Computed values

[PBEsol on HSE06 geometries] diamond cubic Si [Fd-3m], Ta on Si's site, charge -1, spin 1, about Td symmetry, nucleus: Si with 4 Si at 2.36 Å, 6.67 Å from the atom with the most spin, mean of 12 alike: atomic spin population (Voronoi partitioning) = 0.002 electrons
[DD-PBE0 on HSE06 geometries] 4H-SiC [P63mc], Mn on Si's site, 4H polytype, charge 0, spin 3/2, on the hexagonal site of Si, about C3v symmetry, nucleus: Si with 4 C at 1.85 to 1.89 Å, 3.09 Å from the atom with the most spin, mean of 3 alike (remark: may be spin-contaminated): atomic spin population (Voronoi partitioning) = 0.014 electrons
[PBEsol on HSE06 geometries] HfO2 [Pca21], N on O's site, charge +2, spin 1/2, on the O site with 3 Hf at a mean 2.10 Å, about C1 symmetry, nucleus: Hf with 6 O at 2.05 to 2.20 Å and 1 N at 2.20 Å, 2.2 Å from the atom with the most spin (remark: the electron may be partly the host's own): atomic spin population (Voronoi partitioning) = -0.006 electrons